{"formula": "tetragonal Co2Ru3Si10", "sg": "I4/mmm", "xc": "r2SCAN+rVV10", "formation energy [eV per atom]": -0.3}
{"formula": "hexagonal silicon carbide", "sg": "P63/mmc", "xc": "DFT (PBEsol)", "formation energy [eV per atom]": 0.4, "experimental value": "SiC (phase not stated): formation enthalpy = -65.3 kJ/mol (298 K)"}